Computed values

r²SCAN shifted to the HSE06 gap gives Ag3PO4 (Pmn21) a calculated absorption onset relative to the band gap of 0.71 eV, an E_onset (direct absorption, α = 10/μm) of 3.67 eV, a coefficient of direct absorption for 589 nm light of 0.00 per μm and an ideal PCE at 0.5 μm absorber thickness (direct transitions only) of 8.3 %. r²SCAN shifted to the HSE06 gap + spin-orbit coupling predicts that PbLuAuS3 (Cmcm) has a calculated absorption onset relative to the band gap of 0.53 eV, an E_onset (direct absorption, α = 10/μm) of 2.37 eV, a coefficient of direct absorption for 589 nm light of 2.0 per μm and an ideal PCE at 0.5 μm absorber thickness (direct transitions only) of 15.9 %. r²SCAN shifted to the HSE06 gap predicts that Cr₂OSe (No. 11) has a calculated absorption onset relative to the band gap of 0.22 eV, an E_onset (direct absorption, α = 10/μm) of 2.21 eV, a coefficient of direct absorption for 589 nm light of 8.4 per μm and an ideal PCE at 0.5 μm absorber thickness (direct transitions only) of 19.4 %. r²SCAN shifted to the HSE06 gap predicts that TlFe₂S₃ (No. 11) has a calculated absorption onset relative to the band gap of 0.12 eV, an E_onset (direct absorption, α = 10/μm) of 2.51 eV, a coefficient of direct absorption for 589 nm light of 0.00 per μm and an ideal PCE at 0.5 μm absorber thickness (direct transitions only) of 14.3 %. r²SCAN+U shifted to the HSE06 gap predicts that CrMoO4 (Cmmm) has a calculated absorption onset relative to the band gap of 0.78 eV, an E_onset (direct absorption, α = 10/μm) of 2.73 eV, a coefficient of direct absorption for 589 nm light of 1.7 per μm and an ideal PCE at 0.5 μm absorber thickness (direct transitions only) of 11.9 %. r²SCAN+U shifted to the HSE06 gap predicts that Ca₃Fe₄Mo₆O₂₄ (No. 2) has a calculated absorption onset relative to the band gap of 0.21 eV, an E_onset (direct absorption, α = 10/μm) of 4.18 eV, a coefficient of direct absorption for 589 nm light of 5.2 per μm and an ideal PCE at 0.5 μm absorber thickness (direct transitions only) of 22.5 %. r²SCAN shifted to the HSE06 gap predicts that RuOF (P42/m) has a calculated absorption onset relative to the band gap of 0.00 eV, an E_onset (direct absorption, α = 10/μm) of 1.79 eV, a coefficient of direct absorption for 589 nm light of 28 per μm and an ideal PCE at 0.5 μm absorber thickness (direct transitions only) of 27.5 %. r²SCAN+rVV10 shifted to the HSE06 gap gives SiAsS (No. 2) a calculated absorption onset relative to the band gap of 0.61 eV, an E_onset (direct absorption, α = 10/μm) of 3.42 eV, a coefficient of direct absorption for 589 nm light of 0.00 per μm and an ideal PCE at 0.5 μm absorber thickness (direct transitions only) of 8.3 %. r²SCAN shifted to the HSE06 gap gives Cs₂Bi(CO₃)₂ (No. 12) a calculated absorption onset relative to the band gap of 0.02 eV, an E_onset (direct absorption, α = 10/μm) of 2.14 eV, a coefficient of direct absorption for 589 nm light of 0.00 per μm and an ideal PCE at 0.5 μm absorber thickness (direct transitions only) of 3.1 %. r²SCAN+rVV10 shifted to the HSE06 gap gives Rb₂HgTeS (No. 11) a calculated absorption onset relative to the band gap of 0.02 eV, an E_onset (direct absorption, α = 10/μm) of 2.33 eV and an ideal PCE at 0.5 μm absorber thickness (direct transitions only) of 27.4 %. r²SCAN+rVV10 shifted to the HSE06 gap gives Ba₂Cu₂PuSe₅ (No. 12) a calculated absorption onset relative to the band gap of 0.39 eV, an E_onset (direct absorption, α = 10/μm) of 0.90 eV, a coefficient of direct absorption for 589 nm light of 12 per μm and an ideal PCE at 0.5 μm absorber thickness (direct transitions only) of 1.6 %. r²SCAN+rVV10 shifted to the HSE06 gap predicts that C₁₈H₁₇Cl₂NO₅ (No. 1) has a calculated absorption onset relative to the band gap of 1.05 eV, an E_onset (direct absorption, α = 10/μm) of 3.90 eV, a coefficient of direct absorption for 589 nm light of 0.00 per μm and an ideal PCE at 0.5 μm absorber thickness (direct transitions only) of 1.9 %. r²SCAN shifted to the HSE06 gap predicts that NbP3O9 (Cc) has a calculated absorption onset relative to the band gap of 0.08 eV, an E_onset (direct absorption, α = 10/μm) of 2.22 eV, a coefficient of direct absorption for 589 nm light of 0.56 per μm and an ideal PCE at 0.5 μm absorber thickness (direct transitions only) of 9.1 %. r²SCAN+rVV10 shifted to the HSE06 gap gives Ag₂CdSiTe₂Se₂ (No. 5) a calculated absorption onset relative to the band gap of 0.06 eV, an E_onset (direct absorption, α = 10/μm) of 2.38 eV, a coefficient of direct absorption for 589 nm light of 5.4 per μm and an ideal PCE at 0.5 μm absorber thickness (direct transitions only) of 30.5 %. r²SCAN+rVV10 shifted to the HSE06 gap gives RhBr3 (P-31c) a calculated absorption onset relative to the band gap of 0.11 eV, an E_onset (direct absorption, α = 10/μm) of 2.79 eV, a coefficient of direct absorption for 589 nm light of 0.00 per μm and an ideal PCE at 0.5 μm absorber thickness (direct transitions only) of 8.8 %. r²SCAN shifted to the HSE06 gap gives Ca₃Ge₂P₄ (No. 14) a calculated absorption onset relative to the band gap of 0.64 eV, an E_onset (direct absorption, α = 10/μm) of 2.34 eV, a coefficient of direct absorption for 589 nm light of 2.4 per μm and an ideal PCE at 0.5 μm absorber thickness (direct transitions only) of 15.3 %. r²SCAN+rVV10 shifted to the HSE06 gap predicts that MnPtS₄ (No. 12) has a calculated absorption onset relative to the band gap of 0.21 eV, an E_onset (direct absorption, α = 10/μm) of 1.68 eV, a coefficient of direct absorption for 589 nm light of 54 per μm and an ideal PCE at 0.5 μm absorber thickness (direct transitions only) of 25.9 %. r²SCAN+rVV10 shifted to the HSE06 gap gives LiAgIn₂Te₄ (No. 121) a calculated absorption onset relative to the band gap of 0.08 eV, an E_onset (direct absorption, α = 10/μm) of 2.27 eV, a coefficient of direct absorption for 589 nm light of 6.8 per μm and an ideal PCE at 0.5 μm absorber thickness (direct transitions only) of 30.1 %. r²SCAN shifted to the HSE06 gap predicts that BaRh2Ge4S6 (Pbca) has a calculated absorption onset relative to the band gap of 0.00 eV, an E_onset (direct absorption, α = 10/μm) of 2.40 eV, a coefficient of direct absorption for 589 nm light of 3.4 per μm and an ideal PCE at 0.5 μm absorber thickness (direct transitions only) of 21.3 %. r²SCAN shifted to the HSE06 gap predicts that Li₂TlPuO₆ (No. 146) has a calculated absorption onset relative to the band gap of 0.43 eV, an E_onset (direct absorption, α = 10/μm) of 3.02 eV, a coefficient of direct absorption for 589 nm light of 0.00 per μm and an ideal PCE at 0.5 μm absorber thickness (direct transitions only) of 9.2 %. r²SCAN shifted to the HSE06 gap predicts that CsZn₄P₃ (No. 123) has a calculated absorption onset relative to the band gap of 1.36 eV, an E_onset (direct absorption, α = 10/μm) of 3.14 eV, a coefficient of direct absorption for 589 nm light of 0.58 per μm and an ideal PCE at 0.5 μm absorber thickness (direct transitions only) of 11.3 %. r²SCAN+rVV10 shifted to the HSE06 gap predicts that CaY₂Se₂S₂ (No. 10) has a calculated absorption onset relative to the band gap of 0.80 eV, an E_onset (direct absorption, α = 10/μm) of 3.44 eV, a coefficient of direct absorption for 589 nm light of 0.00 per μm and an ideal PCE at 0.5 μm absorber thickness (direct transitions only) of 4.5 %. r²SCAN shifted to the HSE06 gap gives Ca₆MnN₅ (No. 193) a calculated absorption onset relative to the band gap of 0.20 eV, an E_onset (direct absorption, α = 10/μm) of 2.98 eV, a coefficient of direct absorption for 589 nm light of 0.00 per μm and an ideal PCE at 0.5 μm absorber thickness (direct transitions only) of 11.4 %. r²SCAN shifted to the HSE06 gap gives PtF3 (R-3) a calculated absorption onset relative to the band gap of 0.34 eV, an E_onset (direct absorption, α = 10/μm) of 2.82 eV, a coefficient of direct absorption for 589 nm light of 0.00 per μm and an ideal PCE at 0.5 μm absorber thickness (direct transitions only) of 6.3 %.